Calculated properties

compound & space group & case & functional & result \\
\hline
AuCrS2 & No. 164 & with the lattice vectors of AuCrSe2 & GGA-PBE & mean NN distance 2.646 Å; ⟨d_NN⟩ (S site, 6-fold coordination) 2.726 Å \\
MoAg & No. 65 & uniaxial [001] strain of +2%, laterally clamped & GGA-PBEsol & mean NN distance 2.639 Å; min. Ag–1NN distance 2.639 Å; longest center-to-vertex distance in the Ag coordination polyhedron 2.963 Å \\
MoTe2 (molybdenum ditelluride) & - & nanosheet, ε_biax = -1% in plane & GGA-PBE & mean NN distance 2.736 Å; distance between the outermost atomic planes 3.652 Å; min. Mo–1NN distance 2.736 Å; longest center-to-vertex distance in the Mo coordination polyhedron 2.736 Å \\
AsP & - & nanosheet, ε_biax = -0.75% in plane & GGA-PBEsol & mean NN distance 2.289 Å; distance between the outermost atomic planes 2.393 Å; min. P–1NN distance 2.203 Å; longest center-to-vertex distance in the P coordination polyhedron 2.374 Å \\
MgCd5S6 & No. 156 & with the lattice vectors of MgCd5Se6 & GGA-PBEsol & mean NN distance 2.618 Å; ⟨d_NN⟩ (S site, 4-fold coordination) 2.627 Å \\
GeZrO4 & No. 166 & with the lattice vectors of HfZrO4 & r²SCAN & mean NN distance 2.085 Å; ⟨d_NN⟩ (Ge site, 8-fold coordination) 2.123 Å \\
YGaN2 & No. 156 & with the lattice vectors of InGaN2 & GGA-PBEsol & mean NN distance 1.972 Å; ⟨d_NN⟩ (Y site, 4-fold coordination) 2.145 Å \\
Ca2NbSnO6 & No. 123 & with the lattice vectors of Sr2NbSnO6 & GGA-PBEsol & mean NN distance 2.186 Å; ⟨d_NN⟩ (Ca site, 12-fold coordination) 2.871 Å \\
Co4HfZrSi4 & C2/m & -2.4% biaxial strain in the (001) plane, other dimensions held & GGA-PBEsol & mean NN distance 2.309 Å; min. Hf–1NN distance 2.807 Å; longest center-to-vertex distance in the Hf coordination polyhedron 3.018 Å \\
WCr3O12 & No. 6 & (001) in-plane biaxial strain of +3%, no out-of-plane cell relaxation & rVV10 & mean NN distance 1.698 Å; min. W–1NN distance 1.721 Å; longest center-to-vertex distance in the W coordination polyhedron 1.944 Å \\
Ba2HfO4 & I4/mmm & - & GGA-PBEsol & mean NN distance 2.235 Å; c-axis lattice parameter 13.38 Å \\
In2NAs & No. 31 & with the lattice vectors of In2NSb & r²SCAN & mean NN distance 2.352 Å; ⟨d_NN⟩ (As site, 7-fold coordination) 3.161 Å \\
Pb2ZrTiO6 (PZT 50/50) & No. 25 & (001) in-plane biaxial strain of +1.6%, no out-of-plane cell relaxation & GGA-PBEsol & mean NN distance 2.044 Å; min. Pb–1NN distance 2.469 Å; longest center-to-vertex distance in the Pb coordination polyhedron 2.963 Å \\
InGaPSb & No. 156 & (0001) in-plane biaxial strain of +2.4%, no out-of-plane cell relaxation & GGA-PBEsol & mean NN distance 2.515 Å; min. Sb–1NN distance 2.663 Å; longest center-to-vertex distance in the Sb coordination polyhedron 2.848 Å \\
Cu3Se2 & P-421m & +2% biaxial strain in the (001) plane, other dimensions held & r²SCAN & mean NN distance 2.468 Å; min. Cu–1NN distance 2.446 Å; longest center-to-vertex distance in the Cu coordination polyhedron 2.689 Å \\
ordered GeS1.5Se0.5 & - & nanosheet, with the lattice vectors of Sn2S3Se & GGA-PBEsol & mean NN distance 2.492 Å; distance between the outermost atomic planes 2.782 Å; ⟨d_NN⟩ (Ge site, 6-fold coordination) 2.517 Å \\
ZrO2 & P42/nmc & +3.6% uniaxial strain along [110], other dimensions held & GGA-PBEsol & mean NN distance 2.090 Å; min. Zr–1NN distance 2.090 Å; longest center-to-vertex distance in the Zr coordination polyhedron 2.090 Å \\
NiPb3P4 & No. 121 & (100) in-plane biaxial strain of +2%, no out-of-plane cell relaxation & GGA-PBE & mean NN distance 2.415 Å; min. Pb–1NN distance 2.750 Å; longest center-to-vertex distance in the Pb coordination polyhedron 2.782 Å \\
Hg3ZnS2Se2 & Cm & on the lattice of Cd3ZnS2Se2 & r²SCAN & mean NN distance 2.468 Å; ⟨d_NN⟩ (Hg site, 4-fold coordination) 2.594 Å \\
InSe (indium monoselenide) & - & nanosheet, ε_biax = -0.75% in plane & GGA-PBE & mean NN distance 2.676 Å; distance between the outermost atomic planes 5.408 Å; min. In–1NN distance 2.676 Å; longest center-to-vertex distance in the In coordination polyhedron 2.827 Å \\
MnPS3 (manganese phosphorus trisulfide) & No. 12 & uniaxial [100] strain of -4.5%, laterally clamped & rev-vdW-DF2 & mean NN distance 2.129 Å; min. P–1NN distance 2.021 Å; longest center-to-vertex distance in the P coordination polyhedron 2.218 Å \\
AgSn3 & No. 65 & with the lattice vectors of AgIn3 & r²SCAN & mean NN distance 3.110 Å; ⟨d_NN⟩ (Sn site, 12-fold coordination) 3.218 Å \\
InGaPAs & R3m & +1.5% biaxial strain in the (0001) plane, other dimensions held & DFT-LDA & mean NN distance 2.467 Å; min. P–1NN distance 2.463 Å; longest center-to-vertex distance in the P coordination polyhedron 2.539 Å \\
HfSnS4 & C2/m & on the lattice of TiSnS4 & PBE+D3(BJ) & mean NN distance 2.520 Å; ⟨d_NN⟩ (Hf site, 6-fold coordination) 2.532 Å \\